With r2SCAN, for the best-conducting or the mean polarisation, we obtain for NbReSi (No. 189) an energy of the lowest plasmon for the best-conducting or the mean polarisation of 23.51 eV.
With r2SCAN, for the best-conducting or the mean polarisation, we obtain for RhIrO<sub>4</sub> (No. 31) (remark: above a zero of ε1 at 1.62 eV that is too damped to count) an energy of the lowest plasmon for the best-conducting or the mean polarisation of 10.38 eV.
With r2SCAN, for the best-conducting or the mean polarisation, we obtain for Sr<sub>2</sub>Pt (No. 225) an energy of the lowest plasmon for the best-conducting or the mean polarisation of 2.84 eV.
With r2SCAN, for the best-conducting or the mean polarisation, we obtain for RbAu (P63/mmc) (remark: above a zero of ε1 at 3.81 eV that is too damped to count) an energy of the lowest plasmon for the best-conducting or the mean polarisation of 6.21 eV.
Calculations on BaSn<sub>3</sub>Sb<sub>4</sub> (No. 221) (wavelength: 800, thickness: 10) with PBEsol, for the best-conducting or the mean polarisation yield an energy of the lowest plasmon for the best-conducting or the mean polarisation of 13.62 eV.
With r2SCAN+rVV10, for the best-conducting or the mean polarisation, we obtain for CoSe<sub>2</sub>Cl<sub>2</sub> (No. 10) (wavelength: 2000, thickness: 10) an energy of the lowest plasmon for the best-conducting or the mean polarisation of 22.11 eV.
Calculations on Ca<sub>2</sub>Cu<sub>2</sub>I (No. 187) with r2SCAN+rVV10, for the best-conducting or the mean polarisation yield an energy of the lowest plasmon for the best-conducting or the mean polarisation of 12.73 eV.
With r2SCAN+rVV10, for the best-conducting or the mean polarisation, we obtain for ZrI<sub>3</sub> (No. 193) an energy of the lowest plasmon for the best-conducting or the mean polarisation of 1.55 eV.
With r2SCAN, for the best-conducting or the mean polarisation, we obtain for Pd4GaAl5 (P-3m1) (remark: above a zero of ε1 at 2.92 eV that is too damped to count) an energy of the lowest plasmon for the best-conducting or the mean polarisation of 16.72 eV.
With r2SCAN, for the best-conducting or the mean polarisation, we obtain for Li<sub>2</sub>RhSi (No. 216) (remark: above a zero of ε1 at 4.45 eV that is too damped to count) an energy of the lowest plasmon for the best-conducting or the mean polarisation of 17.67 eV.
Calculations on ZrPdBi (No. 216) with r2SCAN, for the best-conducting or the mean polarisation yield an energy of the lowest plasmon for the best-conducting or the mean polarisation of 13.08 eV.
With PBEsol, for the best-conducting or the mean polarisation, we obtain for Y<sub>5</sub>Se<sub>4</sub> (No. 87) (wavelength: 633, thickness: 10) an energy of the lowest plasmon for the best-conducting or the mean polarisation of 15.08 eV.
Calculations on HfTa12O29 (I-4m2) with r2SCAN, for the best-conducting or the mean polarisation yield an energy of the lowest plasmon for the best-conducting or the mean polarisation of 2.00 eV.
Calculations on Ta<sub>4</sub>ReP<sub>5</sub> (No. 87) with r2SCAN, for the best-conducting or the mean polarisation yield an energy of the lowest plasmon for the best-conducting or the mean polarisation of 22.41 eV.
With r2SCAN, for the best-conducting or the mean polarisation, we obtain for BiThN (No. 129) (wavelength: 1064, thickness: 10) an energy of the lowest plasmon for the best-conducting or the mean polarisation of 1.58 eV.
Calculations on BaGe<sub>3</sub> (No. 194) with r2SCAN, for the best-conducting or the mean polarisation yield an energy of the lowest plasmon for the best-conducting or the mean polarisation of 11.86 eV.
With r2SCAN, for the best-conducting or the mean polarisation, we obtain for LuY3Te4 (Pm-3m) an energy of the lowest plasmon for the best-conducting or the mean polarisation of 2.42 eV.
Calculations on Pt<sub>2</sub>Ge (No. 225) with r2SCAN, for the best-conducting or the mean polarisation (remark: above a zero of ε1 at 2.93 eV that is too damped to count) yield an energy of the lowest plasmon for the best-conducting or the mean polarisation of 21.83 eV.
With r2SCAN, for the best-conducting or the mean polarisation, we obtain for Y<sub>2</sub>PdGe<sub>3</sub> (No. 191) (remark: above a zero of ε1 at 0.85 eV that is too damped to count) an energy of the lowest plasmon for the best-conducting or the mean polarisation of 15.20 eV.
With r2SCAN, for the best-conducting or the mean polarisation, we obtain for AlTi<sub>4</sub>N<sub>5</sub> (No. 139) (remark: above a zero of ε1 at 2.65 eV that is too damped to count) an energy of the lowest plasmon for the best-conducting or the mean polarisation of 12.68 eV.
Calculations on Tl<sub>3</sub>NbMo<sub>2</sub>S<sub>6</sub> (No. 189) with r2SCAN, for the best-conducting or the mean polarisation yield an energy of the lowest plasmon for the best-conducting or the mean polarisation of 8.81 eV.
With PBEsol, for the best-conducting or the mean polarisation, we obtain for HfWB<sub>4</sub> (No. 71) (wavelength: 633, thickness: 10) (remark: above a zero of ε1 at 3.63 eV that is too damped to count) an energy of the lowest plasmon for the best-conducting or the mean polarisation of 23.03 eV.
With PBEsol, for the best-conducting or the mean polarisation, we obtain for Sc2SF2 (P-3m1) (wavelength: 633, thickness: 10) an energy of the lowest plasmon for the best-conducting or the mean polarisation of 3.13 eV.
Calculations on Na<sub>4</sub>BaTe<sub>2</sub> (No. 6) (wavelength: 1550, thickness: 10) with r2SCAN+rVV10, for the best-conducting or the mean polarisation yield an energy of the lowest plasmon for the best-conducting or the mean polarisation of 1.49 eV.